Relaxed structures from a DFT study of SiHF2 adsorbed on Si-terminated HfSi(210) (axes b < c < a)

They can include metastable forms and reference structures, such as a clean host or a free molecule. Learned potentials proposed many of the starting structures, and made any amorphous part.

A slab (F2HHf24Si25), relaxed in rev-vdW-DF2 with the first 20 atoms held:
52
Lattice="11.48 0 0 -4.7718 9.3161 0 0 0 22.5" pbc="T T F"
Si 0.788 1.233 6
Si 4.815 4.577 6
Si -1.598 5.891 6
Si 2.429 9.235 6
Hf 9.566 1.217 6.156
Hf 3.223 2.393 6.156
Hf 7.18 5.875 6.156
Hf 0.837 7.051 6.156
Hf 6.514 2.595 6.669
Hf 0.172 3.771 6.669
Hf 4.129 7.253 6.669
Hf -2.214 8.428 6.669
Si 4.923 0.411 6.825
Si 8.95 3.754 6.825
Si 2.537 5.069 6.825
Si 6.564 8.412 6.825
Si 2.329 3.303 8.543
Si 7.395 4.618 8.543
Si -0.057 7.961 8.543
Si 5.009 9.276 8.543
Hf 4.692 4.606 8.748
Hf -1.625 5.758 8.735
Hf 2.303 9.267 8.748
Hf 0.729 1.119 8.776
Hf 4.027 1.35 9.236
Hf 1.647 5.993 9.237
Hf 6.782 7.15 9.219
Hf 9.188 2.487 9.258
Si 6.452 2.517 9.351
Si 0.083 3.772 9.423
Si 4.064 7.177 9.353
Si -2.314 8.443 9.37
Si -2.597 6.696 11.11
Hf 2.263 3.317 11.201
Hf 7.364 4.494 11.174
Hf -0.135 7.986 11.166
Hf 5.012 9.168 11.189
Si 4.961 3.313 11.341
Si 2.587 7.969 11.349
Si -0.12 2.063 11.399
Hf 6.754 1.234 11.624
Hf 4.356 5.879 11.613
Hf -0.833 4.817 11.818
Hf -3.129 9.315 11.793
Si 1.654 5.825 12.027
Si 6.651 7.142 12.032
Si 4.026 1.21 12.055
Si 9.058 2.522 12.074
Si -1.199 7.623 13.512
H -2.683 8.286 13.621
F -1.503 5.94 13.827
F -0.707 8.021 14.998

A slab (F2HHf24Si25), relaxed in rev-vdW-DF2 with the first 20 atoms held:
52
Lattice="11.48 0 0 -4.7718 9.3161 0 0 0 22.5" pbc="T T F"
Si 0.788 1.233 6
Si 4.815 4.577 6
Si -1.598 5.891 6
Si 2.429 9.235 6
Hf 9.566 1.217 6.156
Hf 3.223 2.393 6.156
Hf 7.18 5.875 6.156
Hf 0.837 7.051 6.156
Hf 6.514 2.595 6.669
Hf 0.172 3.771 6.669
Hf 4.129 7.253 6.669
Hf -2.214 8.428 6.669
Si 4.923 0.411 6.825
Si 8.95 3.754 6.825
Si 2.537 5.069 6.825
Si 6.564 8.412 6.825
Si 2.329 3.303 8.543
Si 7.395 4.618 8.543
Si -0.057 7.961 8.543
Si 5.009 9.276 8.543
Hf 4.689 4.63 8.743
Hf 0.737 1.119 8.756
Hf -1.654 5.77 8.765
Hf 2.301 9.273 8.764
Hf 4.024 1.333 9.218
Hf 9.184 2.478 9.242
Hf 1.648 5.998 9.243
Hf 6.789 7.149 9.248
Si 6.458 2.528 9.356
Si 0.072 3.766 9.357
Si 4.066 7.191 9.394
Si -2.315 8.422 9.351
Hf 2.231 3.344 11.181
Si 4.914 3.288 11.214
Hf 7.334 4.542 11.212
Hf -0.142 8.006 11.182
Hf 4.969 9.226 11.185
Si -0.157 2.093 11.35
Si -2.536 6.754 11.374
Si 2.57 7.979 11.367
Hf 1.604 0.12 11.619
Hf -0.799 4.76 11.64
Hf 6.745 1.256 11.656
Hf 4.423 5.872 11.755
Si 3.998 1.209 12.049
Si 6.667 7.32 12.011
Si 9.034 2.573 12.06
Si 1.6 5.86 12.059
Si 6.189 4.639 13.67
H 4.717 5.346 13.702
F 5.793 3.259 14.438
F 6.886 5.484 14.861

A slab (F2HHf24Si25), relaxed in rev-vdW-DF2 with the first 20 atoms held:
52
Lattice="11.48 0 0 -4.7718 9.3161 0 0 0 22.5" pbc="T T F"
Si 0.788 1.233 6
Si 4.815 4.577 6
Si -1.598 5.891 6
Si 2.429 9.235 6
Hf 9.566 1.217 6.156
Hf 3.223 2.393 6.156
Hf 7.18 5.875 6.156
Hf 0.837 7.051 6.156
Hf 6.514 2.595 6.669
Hf 0.172 3.771 6.669
Hf 4.129 7.253 6.669
Hf -2.214 8.428 6.669
Si 4.923 0.411 6.825
Si 8.95 3.754 6.825
Si 2.537 5.069 6.825
Si 6.564 8.412 6.825
Si 2.329 3.303 8.543
Si 7.395 4.618 8.543
Si -0.057 7.961 8.543
Si 5.009 9.276 8.543
Hf 2.307 9.292 8.735
Hf 0.736 1.113 8.758
Hf 4.689 4.608 8.772
Hf -1.649 5.776 8.753
Hf 4.037 1.347 9.25
Hf 9.176 2.49 9.248
Hf 1.639 5.989 9.21
Hf 6.8 7.134 9.242
Si 0.069 3.762 9.346
Si -2.315 8.427 9.347
Si 6.462 2.527 9.424
Si 4.083 7.17 9.379
Si 2.51 7.952 11.138
Hf 2.242 3.373 11.181
Hf 7.365 4.566 11.198
Hf -0.171 8.014 11.168
Hf 4.981 9.204 11.181
Si -2.534 6.754 11.337
Si -0.141 2.103 11.358
Si 4.959 3.353 11.396
Hf 1.593 0.108 11.625
Hf -0.804 4.766 11.61
Hf 6.784 1.183 11.82
Hf 4.325 5.974 11.784
Si 9.052 2.615 12.024
Si 1.56 5.887 12.02
Si 6.686 7.229 12.044
Si 3.982 1.222 12.069
Si 4.11 8.82 13.633
F 7.265 0.171 13.843
F 3.845 7.146 13.921
H 4.62 9.203 14.992

A slab (F2HHf24Si25), relaxed in rev-vdW-DF2 with the first 20 atoms held:
52
Lattice="11.48 0 0 -4.7718 9.3161 0 0 0 22.5" pbc="T T F"
Si 0.788 1.233 6
Si 4.815 4.577 6
Si -1.598 5.891 6
Si 2.429 9.235 6
Hf 9.566 1.217 6.156
Hf 3.223 2.393 6.156
Hf 7.18 5.875 6.156
Hf 0.837 7.051 6.156
Hf 6.514 2.595 6.669
Hf 0.172 3.771 6.669
Hf 4.129 7.253 6.669
Hf -2.214 8.428 6.669
Si 4.923 0.411 6.825
Si 8.95 3.754 6.825
Si 2.537 5.069 6.825
Si 6.564 8.412 6.825
Si 2.329 3.303 8.543
Si 7.395 4.618 8.543
Si -0.057 7.961 8.543
Si 5.009 9.276 8.543
Hf 2.303 9.286 8.74
Hf 0.734 1.11 8.762
Hf 4.688 4.612 8.766
Hf -1.649 5.776 8.754
Hf 4.034 1.34 9.244
Hf 9.174 2.488 9.245
Hf 1.641 5.993 9.221
Hf 6.799 7.135 9.243
Si 0.071 3.763 9.347
Si 6.456 2.527 9.407
Si 4.075 7.185 9.36
Si -2.314 8.423 9.353
Hf 2.242 3.355 11.18
Hf 7.358 4.563 11.186
Si 2.528 7.949 11.212
Hf -0.161 8.004 11.174
Hf 4.957 9.196 11.215
Si -2.543 6.749 11.346
Si -0.146 2.096 11.364
Si 4.956 3.323 11.375
Hf 1.581 0.098 11.632
Hf -0.787 4.774 11.616
Hf 4.354 5.916 11.666
Hf 6.779 1.209 11.807
Si 9.059 2.646 12.001
Si 3.973 1.204 12.055
Si 1.604 5.875 12.052
Si 6.654 7.224 12.059
Si 4.051 9.224 13.752
F 7.178 0.613 13.868
F 3.683 7.786 14.445
H 9.411 0.692 14.89

A slab (F2HHf24Si25), relaxed in rev-vdW-DF2 with the first 20 atoms held:
52
Lattice="11.48 0 0 -4.7718 9.3161 0 0 0 22.5" pbc="T T F"
Si 0.788 1.233 6
Si 4.815 4.577 6
Si -1.598 5.891 6
Si 2.429 9.235 6
Hf 9.566 1.217 6.156
Hf 3.223 2.393 6.156
Hf 7.18 5.875 6.156
Hf 0.837 7.051 6.156
Hf 6.514 2.595 6.669
Hf 0.172 3.771 6.669
Hf 4.129 7.253 6.669
Hf -2.214 8.428 6.669
Si 4.923 0.411 6.825
Si 8.95 3.754 6.825
Si 2.537 5.069 6.825
Si 6.564 8.412 6.825
Si 2.329 3.303 8.543
Si 7.395 4.618 8.543
Si -0.057 7.961 8.543
Si 5.009 9.276 8.543
Hf 2.303 9.288 8.743
Hf 0.732 1.112 8.764
Hf 4.686 4.615 8.764
Hf -1.649 5.777 8.756
Hf 4.034 1.34 9.243
Hf 9.175 2.491 9.248
Hf 1.638 5.991 9.217
Hf 6.798 7.136 9.242
Si 6.453 2.532 9.394
Si 0.071 3.764 9.35
Si 4.072 7.186 9.357
Si -2.314 8.424 9.357
Hf 2.243 3.349 11.182
Hf 7.355 4.568 11.186
Si 2.528 7.947 11.213
Hf -0.155 8.002 11.18
Hf 4.949 9.2 11.211
Si -2.542 6.751 11.35
Si -0.15 2.096 11.375
Si 4.956 3.321 11.367
Hf 1.587 0.102 11.64
Hf -0.782 4.778 11.619
Hf 4.358 5.915 11.658
Hf 6.808 1.213 11.756
Si 9.052 2.661 12.012
Si 1.611 5.867 12.047
Si 3.986 1.202 12.059
Si 6.648 7.231 12.059
H 7.107 0.683 13.702
Si 3.809 9.294 13.668
F 3.421 7.905 14.43
F 9.267 0.821 14.865
